[r2SCAN meta-GGA] Mg3As2 (P42/nmc): electrons per atom (filled shells, As 4s) = 1.8, band centre from the valence band top (filled shells, As 4s) = -9.94 eV, electrons per atom (filled shells, As 4p) = 5.0, band centre from the valence band top (filled shells, As 4p) = -1.75 eV
[r2SCAN meta-GGA] ordered Hg0.25Cd0.75O (Pmn2_1): electrons per atom (filled shells, Hg 5d) = 9.9, band centre from the Fermi level (filled shells, Hg 5d) = -5.11 eV, electrons per atom (filled shells, Cd 4d) = 9.9, band centre from the Fermi level (filled shells, Cd 4d) = -6.67 eV, electrons per atom (filled shells, O 2p) = 5.3, band centre from the Fermi level (filled shells, O 2p) = -2.20 eV
[r2SCAN meta-GGA] Y4Cu3Au (Pmm2): electrons per atom (filled shells, Y 4d) = 2.2, band centre from the Fermi level (filled shells, Y 4d) = -1.95 eV, electrons per atom (filled shells, Cu 3d) = 9.7, band centre from the Fermi level (filled shells, Cu 3d) = -3.34 eV, electrons per atom (filled shells, Au 5d) = 9.5, band centre from the Fermi level (filled shells, Au 5d) = -5.48 eV
[r2SCAN meta-GGA] FePSe (P2_1/c): electrons per atom (filled shells, Fe 3d) = 7.0, band centre from the valence band top (filled shells, Fe 3d) = -1.63 eV, electrons per atom (filled shells, P 3p) = 3.4, band centre from the valence band top (filled shells, P 3p) = -3.67 eV, electrons per atom (filled shells, Se 4p) = 4.2, band centre from the valence band top (filled shells, Se 4p) = -4.58 eV
[r2SCAN meta-GGA] Ba2CdUO6 (Fm-3m): electrons per atom (filled shells, U 5f) = 2.5, band centre from the valence band top (filled shells, U 5f) = -2.10 eV, electrons per atom (filled shells, O 2p) = 4.9, band centre from the valence band top (filled shells, O 2p) = -2.18 eV
[r2SCAN+U] ZnFe3O(PO4)3 (P2_1/m): electrons per atom (filled shells, Zn 3d) = 10, band centre from the valence band top (filled shells, Zn 3d) = -4.98 eV, electrons per atom (filled shells, Fe 3d) = 5.6, band centre from the valence band top (filled shells, Fe 3d) = -5.87 eV, electrons per atom (filled shells, P 3p) = 1.0, band centre from the valence band top (filled shells, P 3p) = -5.53 eV
[r2SCAN meta-GGA] Bi4TaO8Cl (P4/mmm): electrons per atom (filled shells, Bi 6s) = 1.8, band centre from the valence band top (filled shells, Bi 6s) = -9.01 eV, electrons per atom (filled shells, Bi 6p) = 1.3, band centre from the valence band top (filled shells, Bi 6p) = -3.97 eV, electrons per atom (filled shells, Ta 5d) = 2.3, band centre from the valence band top (filled shells, Ta 5d) = -3.79 eV
[r2SCAN meta-GGA] MgAgAu2 (I4/mmm): electrons per atom (filled shells, Ag 4d) = 9.9, band centre from the Fermi level (filled shells, Ag 4d) = -5.01 eV, electrons per atom (filled shells, Au 5d) = 9.8, band centre from the Fermi level (filled shells, Au 5d) = -4.73 eV
[r2SCAN meta-GGA] La4AgSn8 (Pmm2): electrons per atom (filled shells, Sn 5s) = 1.4, band centre from the Fermi level (filled shells, Sn 5s) = -7.01 eV, electrons per atom (filled shells, Sn 5p) = 2.7, band centre from the Fermi level (filled shells, Sn 5p) = -2.14 eV
[r2SCAN+rVV10] Dy3NTe3 (P2_1/c): electrons per atom (filled shells, Dy 5d) = 1.8, band centre from the valence band top (filled shells, Dy 5d) = -2.83 eV, electrons per atom (filled shells, N 2p) = 4.1, band centre from the valence band top (filled shells, N 2p) = -2.72 eV, electrons per atom (filled shells, Te 5s) = 1.7, band centre from the valence band top (filled shells, Te 5s) = -10.66 eV
[r2SCAN meta-GGA] Cu4AuBi (F-43m): electrons per atom (filled shells, Cu 3d) = 9.8, band centre from the Fermi level (filled shells, Cu 3d) = -2.81 eV, electrons per atom (filled shells, Au 5d) = 9.7, band centre from the Fermi level (filled shells, Au 5d) = -4.65 eV, electrons per atom (filled shells, Bi 6s) = 1.9, band centre from the Fermi level (filled shells, Bi 6s) = -10.94 eV
[r2SCAN meta-GGA] LaIr2Ge (I4_1/amd): electrons per atom (filled shells, Ge 4s) = 1.3, band centre from the Fermi level (filled shells, Ge 4s) = -9.58 eV, electrons per atom (filled shells, Ge 4p) = 2.8, band centre from the Fermi level (filled shells, Ge 4p) = -4.05 eV
[r2SCAN meta-GGA] CeZnAsO (P4/nmm): electrons per atom (filled shells, As 4s) = 1.7, band centre from the Fermi level (filled shells, As 4s) = -11.70 eV, electrons per atom (filled shells, As 4p) = 4.4, band centre from the Fermi level (filled shells, As 4p) = -3.52 eV, electrons per atom (filled shells, O 2p) = 4.7, band centre from the Fermi level (filled shells, O 2p) = -4.92 eV
[r2SCAN+rVV10] InSbBr4 (C2/c): electrons per atom (filled shells, Br 4p) = 5.3, band centre from the valence band top (filled shells, Br 4p) = -2.49 eV
[r2SCAN meta-GGA] LiTiTe2 (P-3m1): electrons per atom (filled shells, Ti 3d) = 2.8, band centre from the Fermi level (filled shells, Ti 3d) = -2.19 eV, electrons per atom (filled shells, Te 5s) = 1.8, band centre from the Fermi level (filled shells, Te 5s) = -11.63 eV, electrons per atom (filled shells, Te 5p) = 4.7, band centre from the Fermi level (filled shells, Te 5p) = -3.26 eV
[r2SCAN+rVV10] La6GeTe5 (C2/m): electrons per atom (filled shells, La 5d) = 2.1, electrons per atom (filled shells, La 4f) = 0.2, band centre from the Fermi level (filled shells, La 4f) = -2.08 eV, electrons per atom (filled shells, Ge 4s) = 1.3, band centre from the Fermi level (filled shells, Ge 4s) = -7.92 eV, electrons per atom (filled shells, Ge 4p) = 3.0